Relaxed structures from a DFT study of these cases:
- a Ga vacancy with added 3 H near the interface of Si3N4 on the polar faces of Al0.25Ga0.75N
- a Ga vacancy near the interface of Si3N4 on the polar faces of Al0.25Ga0.75N

They can include metastable forms and reference structures, such as a clean host or a free molecule. Learned potentials proposed many of the starting structures, and made any amorphous part.

A periodic cell (Al20Ga54H24N146Si50), relaxed in r2SCAN:
294
Lattice="11.4786 0 0 -0.4415 11.4701 0 -0.3003 -0.2072 23.7841" pbc="T T T"
H 7.267 10.325 0.014
N 10.199 1.2 0.471
N 0.042 6.629 0.539
N 9.175 4.405 0.679
N 6.992 1.979 0.776
N 3.833 2.715 0.835
N 0.751 3.521 0.837
N 6.09 5.025 0.768
N 2.128 8.897 0.832
N 10.564 9.679 0.812
N 4.306 11.081 0.776
N 1.638 0.416 0.94
N 3.104 5.802 0.936
N 8.303 7.368 0.914
N 5.243 8.04 0.9
N 7.469 10.424 0.998
Ga 8.741 2.495 1.244
Ga 10.14 7.856 1.325
Al 9.251 10.966 1.307
Ga 6.539 0.278 1.425
Ga 3.362 0.893 1.435
Al 0.405 1.677 1.351
Ga 5.691 3.185 1.398
Ga 10.951 4.868 1.397
Ga 7.836 5.568 1.442
Al 4.764 6.268 1.446
Ga 1.796 7.046 1.364
Al 0.841 10.186 1.405
Ga 2.58 4.096 1.456
Ga 6.985 8.633 1.531
Ga 3.905 9.33 1.488
N 9.23 10.933 3.222
N 0.358 1.752 3.264
N 8.793 2.507 3.25
N 10.965 4.837 3.306
N 10.103 7.836 3.285
N 0.864 10.073 3.316
N 6.532 0.203 3.369
N 3.497 0.952 3.379
N 5.665 3.315 3.355
N 2.577 4.053 3.403
N 7.825 5.536 3.361
N 4.826 6.326 3.367
N 1.741 7.108 3.359
N 6.946 8.612 3.437
N 3.902 9.318 3.412
Ga 1.688 0.448 3.906
Ga 10.1 1.233 3.946
Ga 7.002 2.008 3.937
Al 3.045 5.825 3.922
Ga 10.546 9.648 3.921
Ga 3.906 2.751 3.986
Ga 0.806 3.511 3.965
Ga 9.203 4.277 3.95
Al 6.087 5.051 3.97
Ga -0.027 6.599 3.972
Ga 8.322 7.335 3.956
Al 5.219 8.076 4.009
Al 2.143 8.851 3.981
Ga 7.462 10.43 3.971
Ga 4.35 11.141 4.033
N 3 5.841 5.848
N 1.702 0.466 5.876
N 10.105 1.214 5.891
N 6.994 1.95 5.907
N 3.899 2.749 5.928
N 0.778 3.536 5.92
N 9.255 4.29 5.9
N 6.103 5.036 5.855
N -0.022 6.543 5.921
N 8.319 7.345 5.886
N 5.193 8.126 5.89
N 2.175 8.845 5.881
N 10.544 9.637 5.874
N 7.43 10.446 5.914
N 4.375 11.126 5.986
Al 6.561 0.202 6.541
Ga 8.773 2.481 6.524
Ga 5.675 3.251 6.534
Ga 2.571 4.047 6.521
Al 10.985 4.792 6.516
Ga 7.871 5.544 6.488
Ga 4.776 6.317 6.515
Al 1.722 7.094 6.482
Ga 10.104 7.847 6.452
Ga 6.98 8.644 6.502
Al 3.898 9.363 6.521
Ga 0.845 10.146 6.488
Ga 3.461 0.963 6.56
Ga 0.383 1.729 6.561
Ga 9.221 10.902 6.602
N 6.54 0.205 8.445
N 10.992 4.794 8.416
N 7.814 5.531 8.426
N 1.722 7.105 8.378
N 10.046 7.775 8.384
N 6.939 8.626 8.448
N 3.916 9.331 8.415
N 3.436 1.011 8.526
N 0.421 1.701 8.537
N 8.77 2.496 8.465
N 5.633 3.28 8.493
N 2.61 4.011 8.485
N 4.825 6.318 8.477
N 0.945 10.233 8.465
N 9.232 10.888 8.502
H 10.129 8.75 8.683
H -0.031 10.06 8.717
Ga 9.199 4.299 9.026
Al 6.1 5.025 9.048
Ga -0.029 6.593 9.027
Ga 8.257 7.328 9.008
Al 5.221 8.098 9.028
Ga 10.086 1.162 9.112
Ga 6.992 1.988 9.088
Al 3.905 2.764 9.1
Ga 0.836 3.515 9.13
Ga 3.021 5.817 9.089
Ga 2.163 8.851 9.125
Ga 7.496 10.412 9.088
Ga 4.323 11.138 9.065
Al 1.74 0.497 9.175
H 10.582 10.064 10.474
N 6.128 5.014 10.944
N -0.022 6.671 10.946
N 8.348 7.4 10.916
N 5.211 8.096 10.918
N 3.903 2.78 11.003
N 9.194 4.329 10.953
N 2.959 5.857 11.039
N 4.26 11.058 11.011
N 1.692 0.465 11.102
N 10.065 1.302 11.072
N 7.039 1.99 11.067
N 0.814 3.509 11.134
N 2.175 8.827 11.094
N 7.434 10.424 11.07
Ga 10.965 4.882 11.525
N 10.562 9.819 11.471
Ga 6.462 0.176 11.59
Al 8.786 2.593 11.575
Ga 5.673 3.241 11.63
Ga 7.861 5.633 11.583
Ga 4.782 6.282 11.557
Ga 10.092 7.915 11.609
Ga 6.984 8.612 11.566
Al 3.935 9.277 11.61
Ga 3.486 0.988 11.71
Al 0.346 1.718 11.658
Al 1.667 7.088 11.682
Ga 2.6 4.07 11.784
Ga 9.073 11.091 11.863
Ga 1.001 10.155 11.954
H 0.239 1.517 13.238
H 3.734 1.143 13.294
N 6.09 0.025 13.427
N 8.935 2.953 13.39
N 10.794 5.209 13.453
N 8.07 5.777 13.499
N 5.001 6.119 13.456
N 9.987 7.816 13.502
N 6.978 8.286 13.453
N 1.39 7.17 13.554
N 4.059 8.7 13.562
N 5.569 3.156 13.726
N 2.947 4.285 13.66
N 9.01 0.016 13.842
N 1.6 9.85 13.85
H 6.542 3.405 13.945
H -0.016 4.54 13.869
Si 9.146 4.574 13.934
Si 8.39 7.42 14.013
Si 5.488 7.625 14.047
H 4.262 9.635 13.957
Si -0.217 6.848 14.123
Si 4.55 4.666 14.213
H 0.439 2.657 14.297
Si 2.391 8.347 14.331
Si 5.584 1.359 14.448
H 9.311 10.99 14.395
Si 6.939 11.205 14.505
Si 8.822 1.747 14.587
N 0.547 3.395 15.007
Si 2.168 3.906 15.122
Si 0.896 10.615 15.133
N 7.241 1.406 15.159
N 1.518 0.817 15.389
N 10.667 10.655 15.542
N 9.201 4.33 15.603
N 3.368 2.745 15.71
N 8.46 7.865 15.719
N 4.648 0.469 15.777
N 10.086 1.847 15.782
N 5.684 7.663 15.76
N 6.578 10.186 15.796
N 4.704 4.844 15.947
N -0.386 6.8 15.875
Si 10.614 3.468 16.032
N 2.804 8.05 16.018
Si -0.109 0.818 16.148
Si 3.018 1.187 16.152
H 9.034 5.12 16.212
N 1.946 5.261 16.249
Si 7.031 8.597 16.301
Si 4.536 3.353 16.843
Si 9.801 7.591 16.756
Si 4.369 7.934 16.757
N 1.279 10.028 16.767
Si 5.259 10.872 16.788
H 6.418 2.073 16.929
Si 0.497 5.759 17.011
Si 3.439 5.402 17.057
Si -0.374 10.206 17.165
N 4.239 9.581 17.395
N 11.07 4.216 17.474
Si 2.504 9.168 17.465
N 5.692 2.374 17.586
H 6.808 6.05 17.694
N 2.589 1.36 17.798
N 10.293 8.922 17.802
N -0.152 0.323 17.871
N 9.395 6.439 17.946
N 6.85 0.128 18.038
N 4.052 6.707 17.959
N 7.079 8.773 18.013
N 3.488 4.012 18.057
H 2.03 0.624 18.202
N 0.604 6.752 18.448
H 8.742 2.143 18.51
Si 7.924 5.996 18.652
Si 7.367 10.366 18.741
Si 2.666 2.741 18.798
Si 10.058 3.89 18.913
Si 5.913 1.284 19.015
N 9.637 2.21 18.987
N 8.351 4.432 19.198
Si 10.565 6.516 19.23
N 2.104 8.851 19.199
Si 10.355 0.69 19.287
N 8.973 10.675 19.369
Si 10.105 9.3 19.506
Si 6.498 8.129 19.578
Si 4.271 6.282 19.681
N 4.975 -0.057 19.814
N 1.29 3.031 19.825
Si 1.602 7.27 19.803
N 10.926 4.982 19.938
N 3.804 2.31 19.986
N 5.422 4.908 20.022
N 2.562 5.862 20.135
N 7.496 6.866 20.105
N 4.891 7.928 20.131
N 6.396 2.483 20.235
N 9.898 7.773 20.178
N 6.636 9.758 20.178
Si 7.107 4.05 20.298
N 2.138 0.322 20.368
Si 1.715 10.067 20.443
Si 1.121 4.657 20.474
N -0.032 9.891 20.461
Si 4.891 3.377 20.616
Si 3.77 0.748 20.654
Si 4.779 9.742 20.662
Si 1.123 1.599 20.912
N 10.984 0.938 21.002
H -0.391 10.707 20.975
Si 8.692 7.376 21.328
N 0.703 7.371 21.422
H 0.162 8.236 21.381
N 3.135 9.881 21.536
Si 7.259 10.098 21.776
N 8.364 0.288 22.016
N 7.346 4.325 22.036
N 0.772 4.831 22.186
N 9.544 6.032 22.219
N 8.205 8.751 22.178
N 4.07 0.946 22.333
N 4.505 3.652 22.271
N 5.529 10.152 22.265
H 7.561 0.83 22.359
Si 9.804 1.259 22.378
N 1.666 2.299 22.396
N 10.107 3.039 22.378
H 5.472 6.144 22.397
Si -0.165 6.243 22.505
Si 8.956 4.406 22.69
Si 5.763 4.753 22.8
Si 4.048 10.832 22.813
Si 3.421 2.416 22.9
Si 0.369 3.352 22.899
H 1.904 8.672 23.594
H 10.211 9.449 23.572
H 7.945 7.315 23.687
H 4.969 7.888 23.663

A periodic cell (Al20Ga54H24N146Si50, charge +1, net moment 1 μB), relaxed in r2SCAN:
294
Lattice="11.4786 0 0 -0.4415 11.4701 0 -0.3003 -0.2072 23.7841" pbc="T T T"
H 7.228 10.338 0.005
N 10.192 1.206 0.462
N 0.036 6.636 0.532
N 9.169 4.411 0.67
N 6.983 1.988 0.764
N 3.827 2.723 0.827
N 0.743 3.527 0.83
N 6.083 5.035 0.756
N 2.12 8.907 0.818
N 10.556 9.687 0.796
N 4.3 11.088 0.773
N 1.631 0.426 0.936
N 3.091 5.813 0.946
N 8.294 7.376 0.901
N 5.233 8.05 0.885
N 7.456 10.431 0.984
Ga 8.733 2.505 1.228
Al 0.394 1.686 1.341
Ga 10.128 7.866 1.312
Al 9.238 10.971 1.286
Ga 6.531 0.289 1.416
Ga 3.358 0.9 1.426
Ga 5.685 3.197 1.385
Ga 2.567 4.093 1.443
Ga 10.942 4.878 1.386
Ga 7.83 5.578 1.429
Al 4.768 6.281 1.435
Ga 1.775 7.067 1.36
Al 0.831 10.193 1.391
Ga 6.976 8.642 1.518
Ga 3.896 9.337 1.479
N 8.778 2.524 3.231
N 9.216 10.943 3.202
N 0.349 1.766 3.251
N 5.657 3.33 3.339
N 10.953 4.856 3.293
N 7.813 5.553 3.349
N 1.731 7.122 3.349
N 10.091 7.85 3.272
N 0.852 10.085 3.302
N 6.521 0.218 3.357
N 3.486 0.965 3.369
N 2.57 4.074 3.384
N 4.811 6.339 3.354
N 6.932 8.622 3.425
N 3.888 9.329 3.401
Ga 1.676 0.458 3.892
Ga 10.082 1.247 3.911
Ga 6.99 2.022 3.922
Ga 0.794 3.533 3.938
Ga 9.19 4.293 3.933
Al 3.034 5.843 3.917
Ga 8.312 7.35 3.946
Ga 10.534 9.661 3.902
Ga 7.447 10.44 3.949
Ga 3.899 2.768 3.962
Al 6.077 5.065 3.956
Ga -0.04 6.617 3.963
Al 5.205 8.091 4
Al 2.131 8.868 3.974
Ga 4.341 11.149 4.016
N 6.091 5.055 5.841
N 2.987 5.864 5.842
N 1.687 0.482 5.865
N 10.079 1.237 5.852
N 6.977 1.966 5.892
N 3.89 2.775 5.9
N 0.767 3.571 5.887
N 9.24 4.309 5.883
N -0.035 6.571 5.913
N 8.307 7.364 5.878
N 5.175 8.142 5.882
N 2.154 8.866 5.877
N 10.525 9.658 5.858
N 7.41 10.459 5.893
N 4.365 11.134 5.967
Ga 10.089 7.872 6.449
Al 6.547 0.216 6.523
Ga 3.464 0.984 6.509
Ga 0.356 1.766 6.495
Ga 8.755 2.502 6.501
Ga 5.663 3.27 6.516
Ga 2.56 4.066 6.497
Al 10.969 4.818 6.494
Ga 7.859 5.562 6.474
Ga 4.766 6.334 6.506
Al 1.709 7.116 6.48
Ga 6.963 8.659 6.489
Al 3.879 9.377 6.517
Ga 0.819 10.161 6.488
Ga 9.2 10.924 6.543
N 6.521 0.219 8.43
N 0.383 1.762 8.45
N 8.75 2.519 8.443
N 10.973 4.823 8.394
N 7.803 5.55 8.414
N 1.713 7.129 8.383
N 10.035 7.804 8.384
N 6.92 8.641 8.438
N 3.891 9.342 8.419
N 9.149 10.973 8.439
N 3.452 1.043 8.465
N 5.627 3.299 8.477
N 2.603 4.027 8.463
N 4.818 6.333 8.47
N 0.929 10.269 8.468
H 10.15 8.762 8.722
H -0.014 10.104 8.831
Al 1.73 0.587 9.008
Ga 9.185 4.318 9.011
Al 6.093 5.039 9.037
Ga -0.042 6.612 9.014
Ga 8.243 7.346 8.994
Al 5.204 8.112 9.027
Ga 10.082 1.208 9.086
Ga 6.978 2.001 9.07
Al 3.902 2.782 9.077
Ga 0.822 3.555 9.091
Ga 3.018 5.829 9.068
Ga 2.134 8.882 9.143
Ga 7.458 10.422 9.082
Ga 4.304 11.15 9.05
N 1.665 0.688 10.897
N 9.181 4.327 10.942
N 6.124 5.009 10.937
N -0.026 6.676 10.937
N 8.328 7.397 10.904
N 5.2 8.103 10.923
N 10.06 1.318 11.039
N 3.894 2.761 10.986
N 2.984 5.825 11.023
N 4.247 11.053 10.999
N 7.027 1.989 11.051
N 0.805 3.568 11.098
N 2.165 8.783 11.135
N 7.45 10.427 11.058
H 0.782 11.248 11.052
Ga 10.942 4.903 11.506
N 10.606 9.794 11.54
Ga 6.466 0.176 11.585
Al 0.305 1.82 11.615
Al 8.77 2.585 11.564
Ga 5.661 3.23 11.61
Ga 7.854 5.629 11.573
Ga 4.793 6.282 11.552
Ga 10.064 7.934 11.563
Ga 6.98 8.622 11.562
Al 3.922 9.278 11.628
Ga 3.457 0.962 11.682
Al 1.689 7.008 11.657
Ga 2.607 4.049 11.767
Ga 9.168 11.04 11.781
Ga 0.814 9.575 12.292
H 0.31 1.535 13.184
H 3.501 1.05 13.251
N 6.091 0.045 13.427
N 8.941 2.938 13.381
N 10.799 5.184 13.445
N 8.072 5.765 13.497
N 5.014 6.105 13.456
N 1.38 7.183 13.531
N 9.983 7.753 13.48
N 6.983 8.278 13.451
N 4.07 8.673 13.589
N 5.569 3.135 13.731
N 2.953 4.288 13.657
N 9.019 0.013 13.826
H -0.015 4.502 13.847
H 6.547 3.39 13.921
Si 9.148 4.554 13.932
Si 8.386 7.41 14.017
H 4.261 9.606 13.993
N 1.649 9.781 13.976
Si -0.222 6.807 14.126
Si 5.504 7.611 14.056
Si 4.564 4.652 14.218
H 0.461 2.641 14.303
Si 2.436 8.28 14.396
H 9.316 10.971 14.355
Si 5.646 1.365 14.485
Si 6.957 11.192 14.491
Si 8.85 1.721 14.574
N 0.558 3.388 15.005
Si 2.173 3.907 15.127
N 7.274 1.395 15.173
Si 0.924 10.597 15.209
N 1.533 0.802 15.4
N 9.212 4.318 15.6
N 10.694 10.63 15.571
N 3.373 2.751 15.707
N 8.475 7.867 15.716
N 4.668 0.477 15.778
N 10.108 1.834 15.773
N 5.704 7.648 15.768
N 6.584 10.178 15.787
N 4.713 4.844 15.948
N -0.375 6.791 15.875
Si 10.625 3.456 16.033
Si 3.036 1.188 16.15
N 2.824 8.003 16.064
Si -0.1 0.801 16.159
H 9.041 5.106 16.21
N 1.953 5.259 16.249
Si 7.045 8.595 16.303
Si 4.548 3.355 16.848
Si 9.812 7.588 16.759
Si 4.402 7.918 16.785
N 1.304 10.025 16.829
Si 5.275 10.868 16.789
H 6.443 2.086 16.945
Si 0.503 5.748 17.019
Si 3.447 5.402 17.062
Si -0.359 10.199 17.203
N 4.255 9.571 17.395
N 11.079 4.207 17.474
Si 2.529 9.15 17.504
N 5.703 2.376 17.59
H 6.82 6.043 17.689
N 2.606 1.359 17.794
N 10.302 8.91 17.816
N -0.143 0.322 17.884
N 9.406 6.431 17.945
N 6.855 0.123 18.038
N 4.079 6.691 17.976
N 7.087 8.77 18.014
N 3.492 4.007 18.054
H 2.051 0.617 18.195
H 8.734 2.141 18.529
N 0.615 6.744 18.453
Si 7.933 5.99 18.65
Si 7.373 10.362 18.745
Si 2.673 2.735 18.799
Si 10.063 3.883 18.915
Si 5.915 1.277 19.019
N 9.64 2.205 18.987
N 8.358 4.427 19.198
Si 10.572 6.511 19.233
N 2.125 8.833 19.224
Si 10.356 0.686 19.294
N 8.979 10.669 19.372
Si 10.107 9.292 19.519
Si 6.505 8.125 19.582
Si 4.285 6.271 19.697
N 4.978 -0.067 19.813
N 1.299 3.024 19.825
Si 1.612 7.257 19.817
N 10.937 4.975 19.936
N 3.817 2.302 19.978
N 5.432 4.898 20.023
N 2.572 5.85 20.141
N 7.502 6.859 20.102
N 4.899 7.922 20.141
N 6.405 2.474 20.238
N 9.905 7.763 20.183
N 6.639 9.754 20.179
Si 7.113 4.044 20.296
N 2.143 0.315 20.365
Si 1.132 4.649 20.475
N -0.025 9.884 20.466
Si 1.721 10.06 20.454
Si 4.899 3.367 20.617
Si 3.774 0.742 20.651
Si 4.784 9.735 20.668
Si 1.127 1.592 20.91
N 10.988 0.932 21.003
H -0.383 10.706 20.973
Si 8.695 7.369 21.328
N 0.711 7.366 21.424
H 0.173 8.233 21.382
N 3.14 9.879 21.544
Si 7.265 10.096 21.776
N 8.366 0.286 22.007
N 7.346 4.325 22.032
N 0.778 4.829 22.187
N 9.547 6.025 22.213
N 8.21 8.747 22.175
H 7.559 0.833 22.334
N 4.073 0.948 22.329
N 4.502 3.654 22.267
N 5.534 10.153 22.267
Si 9.803 1.259 22.373
N 1.664 2.295 22.395
N 10.105 3.039 22.369
H 5.467 6.148 22.383
Si -0.165 6.241 22.501
Si 8.955 4.405 22.683
Si 5.762 4.759 22.788
Si 4.052 10.835 22.812
Si 3.419 2.417 22.893
Si 0.363 3.349 22.891
H 4.961 7.903 23.648
H 1.898 8.679 23.581
H 10.201 9.451 23.555
H 7.936 7.33 23.674

A periodic cell (Al20Ga54H24N146Si50, charge +3, net moment 3 μB), relaxed in r2SCAN:
294
Lattice="11.4786 0 0 -0.4415 11.4701 0 -0.3003 -0.2072 23.7841" pbc="T T T"
H 7.248 10.332 0.009
N 10.189 1.202 0.467
N 0.032 6.628 0.537
N 9.171 4.402 0.672
N 6.982 1.98 0.767
N 3.827 2.716 0.824
N 0.742 3.516 0.831
N 6.085 5.025 0.757
N 2.122 8.9 0.819
N 10.554 9.678 0.806
N 4.298 11.083 0.767
N 1.63 0.417 0.934
N 8.29 7.365 0.905
N 5.233 8.044 0.878
N 3.074 5.794 1.043
N 7.457 10.426 0.993
Ga 8.734 2.49 1.229
Al 0.388 1.665 1.342
Ga 10.117 7.862 1.317
Al 9.239 10.966 1.296
Ga 6.529 0.281 1.415
Ga 3.355 0.883 1.425
Ga 5.688 3.181 1.39
Ga 10.936 4.862 1.393
Ga 7.84 5.565 1.434
Al 4.836 6.286 1.445
Ga 1.714 7.104 1.387
Al 0.826 10.192 1.395
Ga 2.537 3.999 1.474
Ga 6.984 8.639 1.519
Ga 3.9 9.34 1.478
N 8.781 2.506 3.24
N 9.22 10.927 3.221
N 0.353 1.748 3.259
N 5.653 3.31 3.346
N 10.957 4.83 3.302
N 4.796 6.315 3.343
N 1.743 7.092 3.348
N 10.096 7.83 3.282
N 0.854 10.063 3.311
N 6.517 0.202 3.361
N 3.482 0.951 3.372
N 2.572 4.062 3.394
N 7.811 5.534 3.354
N 6.932 8.602 3.427
N 3.89 9.315 3.402
Ga 1.678 0.439 3.902
Ga 10.088 1.235 3.925
Ga 6.993 2.003 3.923
Ga 9.189 4.272 3.94
Ga 8.312 7.33 3.949
Ga 10.537 9.641 3.909
Ga 7.441 10.426 3.947
Ga 3.906 2.738 3.985
Ga 0.787 3.503 3.963
Al 6.079 5.037 3.962
Al 3.035 5.817 3.957
Ga -0.045 6.587 3.97
Al 5.205 8.079 3.999
Al 2.138 8.854 3.98
Ga 4.337 11.14 4.023
N 6.09 5.031 5.845
N 1.688 0.446 5.879
N 10.092 1.217 5.881
N 6.98 1.948 5.897
N 3.886 2.74 5.924
N 0.775 3.523 5.913
N 9.246 4.287 5.891
N 2.993 5.829 5.857
N -0.023 6.533 5.917
N 8.313 7.339 5.884
N 5.183 8.112 5.879
N 2.162 8.831 5.88
N 10.529 9.63 5.884
N 7.409 10.443 5.902
N 4.359 11.117 5.977
Ga 10.098 7.83 6.444
Al 6.537 0.203 6.52
Ga 0.378 1.717 6.55
Ga 8.754 2.487 6.503
Ga 5.662 3.246 6.527
Ga 2.563 4.032 6.527
Al 10.978 4.776 6.507
Ga 7.86 5.536 6.476
Ga 4.772 6.308 6.519
Al 1.718 7.083 6.489
Ga 6.968 8.633 6.484
Al 3.891 9.353 6.514
Ga 0.834 10.13 6.497
Ga 9.196 10.907 6.486
Ga 3.447 0.951 6.555
N 6.522 0.208 8.43
N 10.992 4.753 8.407
N 7.806 5.519 8.417
N 1.729 7.083 8.384
N 10.055 7.717 8.382
N 6.938 8.616 8.436
N 3.929 9.317 8.408
N 9.115 10.982 8.448
N 3.421 0.995 8.524
N 0.411 1.676 8.531
N 8.75 2.494 8.45
N 5.623 3.269 8.489
N 2.607 3.991 8.49
N 4.822 6.302 8.48
N 0.961 10.201 8.482
H 10.264 8.631 8.766
H 0.066 9.919 8.87
H 9.784 10.339 8.855
Ga 9.191 4.298 9.021
Al 6.096 5.011 9.048
Ga -0.009 6.533 9.019
Ga 8.248 7.308 9
Al 5.219 8.077 9.026
Ga 10.083 1.263 9.129
Ga 6.975 1.989 9.087
Al 3.9 2.743 9.099
Ga 0.84 3.493 9.13
Ga 3.025 5.793 9.093
Ga 2.196 8.822 9.134
Ga 7.372 10.397 9.1
Ga 4.303 11.127 9.064
Al 1.733 0.474 9.188
N 9.196 4.312 10.947
N 6.131 4.998 10.949
N -0.011 6.642 10.936
N 8.344 7.384 10.902
N 5.213 8.078 10.915
N 3.905 2.752 11.009
N 4.266 11.041 11.009
N 1.679 0.436 11.104
N 10.066 1.285 11.068
N 7.04 1.977 11.063
N 0.819 3.486 11.14
N 2.966 5.827 11.057
N 2.178 8.806 11.097
N 7.442 10.411 11.056
Ga 10.965 4.859 11.527
Ga 6.465 0.166 11.592
Al 8.783 2.582 11.585
Ga 5.676 3.223 11.621
Ga 7.866 5.618 11.579
Ga 4.79 6.269 11.557
Ga 10.095 7.873 11.562
Ga 6.984 8.598 11.56
Al 3.937 9.261 11.614
Ga 3.479 0.952 11.718
Al 0.349 1.695 11.672
Al 1.673 7.071 11.682
N 10.556 9.77 11.672
Ga 2.61 4.033 11.755
Ga 9.095 11.061 11.863
Ga 0.994 10.128 11.97
H 3.684 1.114 13.292
H 0.229 1.525 13.252
N 6.115 0.026 13.428
N 8.933 2.957 13.393
N 6.976 8.289 13.445
N 10.79 5.213 13.45
N 8.078 5.788 13.498
N 4.998 6.112 13.465
N 9.992 7.798 13.464
N 1.414 7.14 13.56
N 4.068 8.691 13.563
N 2.996 4.24 13.702
N 9.032 0.014 13.835
N 5.591 3.143 13.751
H 6.575 3.382 13.935
H -0.027 4.541 13.872
Si 9.146 4.576 13.943
N 1.617 9.83 13.858
Si 8.384 7.433 14.012
H 4.268 9.627 13.957
Si -0.199 6.841 14.124
Si 5.491 7.632 14.054
Si 4.624 4.659 14.248
H 0.452 2.679 14.303
Si 2.406 8.338 14.342
H 9.339 10.99 14.382
Si 5.651 1.352 14.457
Si 6.97 11.191 14.502
Si 8.848 1.741 14.585
N 0.541 3.426 15.007
Si 0.91 10.611 15.131
N 7.275 1.395 15.17
Si 2.132 3.961 15.175
N 1.536 0.821 15.371
N 10.682 10.66 15.538
N 9.196 4.338 15.611
N 3.325 2.807 15.746
N 8.474 7.883 15.708
N 4.667 0.516 15.762
N 10.106 1.856 15.778
N 5.697 7.662 15.761
N 6.585 10.186 15.794
N -0.381 6.812 15.869
Si 10.608 3.48 16.047
N 4.742 4.854 15.967
N 2.819 8.046 16.025
Si -0.097 0.819 16.142
Si 3.034 1.188 16.122
H 9.025 5.129 16.219
N 1.956 5.303 16.264
Si 7.041 8.601 16.306
Si 9.807 7.605 16.758
Si 4.386 7.952 16.762
N 1.293 10.038 16.764
Si 5.278 10.888 16.788
H 6.451 2.09 16.939
Si 4.581 3.381 16.873
Si 0.491 5.782 17.024
Si 3.456 5.431 17.069
Si -0.359 10.211 17.165
N 4.247 9.603 17.38
N 11.084 4.233 17.478
Si 2.515 9.18 17.468
N 5.714 2.379 17.59
H 6.821 6.051 17.691
N 2.605 1.381 17.771
N 10.304 8.93 17.801
N -0.127 0.334 17.866
N 9.407 6.448 17.945
N 6.863 0.136 18.033
N 3.495 4.019 18.046
N 4.076 6.723 17.966
N 7.089 8.777 18.014
H 1.945 0.688 18.104
H 8.752 2.157 18.512
N 0.609 6.767 18.454
Si 7.935 6.003 18.651
Si 7.381 10.371 18.741
Si 2.671 2.745 18.802
Si 10.072 3.899 18.924
Si 5.932 1.281 19.026
N 9.654 2.22 18.979
N 8.366 4.44 19.202
Si 10.569 6.529 19.238
N 2.119 8.859 19.195
Si 10.366 0.697 19.281
N 8.986 10.685 19.36
Si 10.115 9.309 19.507
Si 6.51 8.137 19.581
Si 4.288 6.3 19.692
N 4.988 -0.051 19.81
N 1.299 3.041 19.82
Si 1.613 7.283 19.803
N 10.944 4.994 19.948
N 3.817 2.318 19.975
N 5.428 4.914 20.017
N 2.574 5.871 20.131
N 7.502 6.869 20.105
N 4.901 7.938 20.138
N 6.404 2.489 20.237
N 9.904 7.784 20.183
N 6.646 9.767 20.177
N 2.147 0.335 20.343
Si 7.119 4.055 20.293
Si 1.722 10.079 20.432
Si 1.14 4.668 20.474
N -0.02 9.898 20.458
Si 3.778 0.752 20.642
Si 4.899 3.382 20.614
Si 4.788 9.747 20.661
Si 1.129 1.601 20.903
N 10.991 0.944 20.996
H -0.381 10.709 20.978
Si 8.694 7.386 21.328
N 0.714 7.38 21.425
H 0.179 8.25 21.386
N 3.139 9.893 21.528
Si 7.266 10.105 21.775
N 8.367 0.295 22.006
N 7.35 4.33 22.033
N 0.8 4.844 22.201
N 9.55 6.035 22.217
N 8.207 8.755 22.186
H 7.561 0.843 22.334
N 4.077 0.953 22.323
N 4.497 3.667 22.27
N 5.534 10.156 22.265
Si 9.807 1.26 22.365
N 1.668 2.303 22.389
N 10.116 3.046 22.372
H 5.469 6.149 22.396
Si -0.167 6.251 22.491
Si 8.961 4.41 22.683
Si 5.774 4.755 22.784
Si 4.051 10.838 22.802
Si 3.42 2.415 22.884
Si 0.367 3.351 22.886
H 4.975 7.91 23.642
H 1.888 8.676 23.58
H 10.194 9.446 23.566
H 7.935 7.318 23.677
